Calculated properties

## tetragonal Cu2 Ge4 V1 Zr1 in P4mm
PET-OMat-S (machine-learned potential) results
formation energy per atom: -0.28 eV atom⁻¹

## rhombohedral ordered Ge$_{0.5}$Si$_{0.5}$C in R3m
rev-vdW-DF2 results
volume per atom: 12.1 Å³ per atom

## tetragonal Mn4 Rh1 Ta5 in P4/mmm
MACE-MPA-0 (machine-learned potential) results
bulk modulus K: 232 GPa

## wolframite indium niobate
AM05 results
remark: doubtful
hole conductivity effective mass (directional harmonic mean): 1.954 mₑ

## tetragonal Mg1 O4 Sn3 in P4mm, pressurized to 1 GPa
revTPSS results
computed minimum direct band gap: 1.716 eV

## monoclinic Ca1 Cs2 Te4 Zn2 in C2/m
PET-OMat-S (machine-learned potential) results
bulk modulus K: 18 GPa

## monoclinic Ge1 Sb1 Te3 in P2$_{1}$/m, +0.75% shear deformation between [010] and [100]
rev-vdW-DF2 results
energy relative to the unstrained structure: 0.056 meV per atom
shear stress component: 0.079 GPa

## rhombohedral O1 Zr3 in R32
DFT (PBEsol) results
density of states within about 0.4 eV of the Fermi energy: 0.635 states/eV per atom

## trigonal C1 Hf1 Nb1 S1 in P3m1
rev-vdW-DF2 results
computed VBM–CBM gap: 0.00 eV

## tetragonal Hf1 Ir3 Y2 in P4/mmm
DFT (PBEsol) results
remark: without LO-TO splitting
ω$_{max}$(Γ): 210 cm⁻¹

## rhombohedral Ca1 O3 Sb1 in R-3, keeping the CaBiO$_{3}$ lattice
DFT (PBEsol) results
electron effective mass: 0.48 mₑ

## trigonal Au1 Co2 Cu1 Sn4 in P-3m1
r2SCAN+rVV10 results
formation energy per atom: -0.01 eV atom⁻¹

## Pb2ZrO2Se2 in I4/mmm, +2% uniaxial strain along [110]
hybrid DFT (HSE06) results
a-axis lattice constant: 4.229 Å
c-axis length: 16.15 Å
crystallographic density D$_{x}$: 8.001 g/cm^3
nearest-neighbor distance averaged over all atoms: 2.558 Å
shortest Pb–neighbor distance in the first coordination shell: 3.016 Å
longest Pb–neighbour distance in the first coordination sphere: 3.152 Å

## monoclinic Br6 Cd1 Ge2 in C2/m, keeping the PbGe$_{2}$Br$_{6}$ lattice
rev-vdW-DF2 results
hole conductivity effective mass (directional harmonic mean): 1.203 mₑ
median optical transition energy: 4.864 eV

## orthorhombic Ag1 H5 Mg2 in Cmcm
vdW-DF2 results
hole conductivity effective mass (directional harmonic mean): 0.653 mₑ

## Li3NbO8 in I-42m
DFT (r2SCAN) results
formation energy per atom: -1.48 eV atom⁻¹

## orthorhombic Mo1 Ru3 in Pmm2
DFT (PBEsol) results
computed VBM–CBM gap: 0.00 eV

## tetragonal Fe2 Ir5 Ni2 Si1 in P4/mmm
PET-OMat-S (machine-learned potential) results
volume per atom: 13.1 Å³ per atom

## trigonal Ge5 S5 Se1 Sn1 in P3m1
MACE-MPA-0 (machine-learned potential) results
formation energy per atom: -0.24 eV atom⁻¹

## monoclinic S8 Sn2 Ti1 V1 in P2/m
DFT (LDA) results
density of states within about 0.4 eV of the Fermi energy: 0.407 states/eV per atom
spin polarization near the Fermi level: 35.56 %
largest on-site spin moment: 0.708 μB

## bismuth-IV, -2.25% equibiaxial strain in (010)
DFT (LDA) results
density of states within about 0.2 eV of the Fermi energy: 0.528 states/eV per atom

## tetragonal Ag1 Ga2 P1 Se2 in I-4m2, +1% equibiaxial strain in (001)
mBJ results
computed VBM–CBM gap: 1.34 eV

## tetragonal Ba1 In2 Mn2 in I4/mmm
DFT (PBEsol) results
net spin moment: 0.00 Bohr magnetons per atom

## orthorhombic Au1 Cu1 Pd4 Sn2 in Pmmm, -4.5% equibiaxial strain in (001)
DFT (LDA) results
density of states within about 0.2 eV of the Fermi energy: 0.497 states/eV per atom
energy relative to the unstrained structure: 43.58 meV per atom
half-trace of the in-plane stress tensor (compression negative): -11.35 GPa